DFT results

Compound  Symmetry  System  Method  Remark  Result
an isolated pair of neutral Cr atoms  -  lowest electronic state found, relative to the separate atoms  scalar-relativistic MP2  not checked against measurements  interaction energy at a separation of 0.6 Å 525.7 eV; interaction energy at a separation of 0.7 Å 273.0 eV; interaction energy at a separation of 0.8 Å 147.2 eV; interaction energy at a separation of 0.9 Å 80.19 eV
alpha-Si3N4  P31c  Zr on Si's site, on the 6c site with 4 N neighbours at a mean 1.74 Å  G₀W₀@r2SCAN + r2SCAN relaxation energies  less sure for a partly filled d or f shell; an unsure finite-size correction; the carriers may be the host's own; a charge may not be stable; the host's gap may be too narrow; not converged with the cell's size; not checked against measurements  ε(-1/-3) − E_v 5.97 eV
polar orthorhombic (Pca21) ZrO2 with Y on 6.25% of the cation sites, Si on 3.12% of the cation sites and compensating vacancies on 1.56% of the O sites  -  stress-free, one quasi-random Zr29Y2SiO63 cell, lowest unconstrained path found for polarization reversal in 32 formula units  r2SCAN+rVV10  -  V/N_cation at the transition state 34.12 Å^3; calculated VBM–CBM gap (at the transition state) 4.0 eV
TiC (titanium carbide)  Fm-3m, no. 225  vacancy-mediated silicon diffusion, substitutional on the Ti site, paired with V_Ti  optB86b-vdW on r2SCAN geometries  the same calculation in r2SCAN missed its lab check; an upper bound; a lower path may be missing  activation energy of diffusion at a fixed vacancy concentration 3.83 eV
In-Ga-Zn oxide (amorphous, 4:1:1 metal atomic ratio)  -  O atom (bonded to 3 In and 1 Ga at 2.05 to 2.30 Å), no defects, quench #4  LAK on r2SCAN geometries  such values missed their lab check; a learned potential made the glass  ¹⁷O quadrupole coupling constant (C_Q) 2.20 MHz
t-HfO2  -  phosphorus on the oxygen site (P(O))  HSE06  this charge state isn't settled  nearest-neighbour P–O distance, charge state +7 1.65 angstrom; phosphorus displacement from the lattice site in the +7 charge state 1.62 angstrom; nearest-neighbour P–Hf distance, charge state -1 2.39 angstrom; phosphorus displacement from the lattice site in the -1 charge state 0.34 angstrom
monoclinic As2Te3  -  silicon on the tellurium site (Si(Te)), 4i site, CN = 3 (As), d_avg = 2.82 Å, optimal growth limit for incorporation, with μ_Si − μ_Si(elemental) = -0.28 eV and μ_Te − μ_Te(elemental) = 0 eV  r2SCAN+rVV10 with HSE06 band edges  a lower state may be missing; not checked against measurements  defect formation energy ΔH_D,q (q = 0, E_F = E_V) 1.89 eV; defect formation energy ΔH_D,q (q = -2, E_F = E_V) 2.33 eV; defect formation energy E^f for a mid-gap Fermi level 1.57 eV
clean Ir(111)  -  Cl atom (bonded to Si, and to Ir of the surface; one of 3 alike) of intact adsorbed SiCl4, θ = 0.98 nm⁻²  PBEsol ΔSCF on r2SCAN+rVV10 geometries  not checked against measurements; at best metastable, as a reacted form is lower  Cl 2p3/2 CLS vs. Si-bonded Cl in gas-phase SiCl4 (WF of the adsorbate-free surface added) -2.65 eV